Simulation summary

| Crystal | System | Theory | Remark | Result |
|---|---|---|---|---|
| organosilicate glass (SiCOH) with CH3/Si = 1 (Si₂₂C₂₂O₃₃H₆₆ model) | reaction Si-CH3 + H2 → Si-H + CH4 of one molecule with one Si-CH3 bond, at one 1.85 Å bond picked for a low product, with the attacked Si bonded to 3 O and 1 C, and the leaving C to 3 H and 1 Si at angles of 110°, 110° and 113° to the bond | r2SCAN+rVV10 | this method missed its lab check on reaction energies; the glass is a bond-switching model | free energy of reaction (each gas at 1 bar, with the by-product removed to the gas, 25 °C) -0.06 eV; free energy of reaction (each gas at 1 bar, with the by-product removed to the gas, 400 °C) -0.11 eV; free energy of reaction (each gas at 1 bar, with the by-product removed to the gas, 900 °C) -0.11 eV |
| hydrogenated amorphous silicon carbon nitride (SiCN:H) with 39 at.% H (model composition Si₃₆N₂₂C₂₈H₅₄) | reaction Si-CH3 + H2 → Si-H + CH4 of one molecule with one Si-CH3 bond, at one 1.85 Å bond picked for a low product, with the attacked Si bonded to 2 N and 2 C, and the leaving C to 3 H and 1 Si at angles of 108°, 110° and 114° to the bond | r2SCAN+rVV10 | this method missed its lab check on reaction energies; the glass is a bond-switching model | free energy of reaction (each gas at 1 bar, with the by-product removed to the gas, 25 °C) -0.60 eV; free energy of reaction (each gas at 1 bar, with the by-product removed to the gas, 400 °C) -0.69 eV; free energy of reaction (each gas at 1 bar, with the by-product removed to the gas, 900 °C) -0.75 eV |
| Si₂₈B₆P₄O₇₅ model of BPSG with three B and two P for every 14 Si | reaction P=O + NH3 → P(NH2)-OH of one molecule with one P=O bond, at one 1.45 Å bond picked for a low transition state, with the attacked P bonded to O at 1.45, O at 1.56, O at 1.57 and O at 1.58 Å, and the double bond's O to P at 1.45 Å, the 1st of 2 such | r2SCAN+rVV10 | this method missed its lab check on reaction energies; the glass is a bond-switching model | free energy of reaction (each gas at 1 bar, 25 °C) 0.99 eV; free energy of reaction (each gas at 1 bar, 400 °C) 1.62 eV; free energy of reaction (each gas at 1 bar, 900 °C) 2.41 eV |
| hybrid organosilica glass (SiCOH) with CH₂ substituted for one in four bridging oxygens (simulation cell Si₃₂C₁₆O₄₈H₃₂) | reaction Si-C + HCl → Si-Cl + H-C of one molecule with one Si-C bond, at one 1.87 Å bond picked for a low transition state, with the attacked Si bonded to 2 O and 2 C, and the leaving C to 2 H and 2 Si at angles of 108°, 108° and 120° to the bond | r2SCAN+rVV10 | this method missed its lab check on reaction energies; the glass is a bond-switching model | free energy of reaction (each gas at 1 bar, 25 °C) 0.58 eV; free energy of reaction (each gas at 1 bar, 400 °C) 1.14 eV; free energy of reaction (each gas at 1 bar, 900 °C) 1.88 eV |
| SiN:H (amorphous, H content 20 at.%, model Si₄₄N₆₂H₂₆) | reaction Si-H + HF → Si-F + H2 of one molecule with one Si-H bond, at one 1.49 Å bond picked for a low product, with the attacked Si bonded to 1 H and 3 N, and the leaving H to 1 Si | r2SCAN+rVV10 | this method missed its lab check on reaction energies; the glass is a bond-switching model | free energy of reaction (each gas at 1 bar, with the by-product removed to the gas, 25 °C) -1.72 eV; free energy of reaction (each gas at 1 bar, with the by-product removed to the gas, 400 °C) -1.64 eV; free energy of reaction (each gas at 1 bar, with the by-product removed to the gas, 900 °C) -1.56 eV |
| porous organosilicate glass (SiCOH) with two methyl groups to three Si (modelled as Si27C18O45H54) | reaction Si-O + H2O → Si-OH + H-O of one molecule with one Si-O bond, at one 1.63 Å bond picked for a low product, with the attacked Si bonded to 3 O and 1 C, and the leaving O to 2 Si at an angle of 160° to the bond | r2SCAN+rVV10 | this method missed its lab check on reaction energies; the glass is a bond-switching model | free energy of reaction (each gas at 1 bar, 25 °C) 0.19 eV; free energy of reaction (each gas at 1 bar, 400 °C) 0.81 eV; free energy of reaction (each gas at 1 bar, 900 °C) 1.60 eV |